Computed values

We ran SevenNet-l3i5 (machine-learned potential) on potassium hexachlororuthenate(IV) (P-3m1, no. 164) (remark: doubtful: it relaxed to a cell whose proportions differ from the given one's by over 8%; without LO-TO splitting) and found that its highest-frequency Γ mode without LO–TO splitting is 309 cm⁻¹.

We ran PET-OMat-S (machine-learned potential) on Sn3Co2 (C2/m, no. 12) (remark: without LO-TO splitting) and found that its highest-frequency Γ mode without LO–TO splitting is 274 cm⁻¹.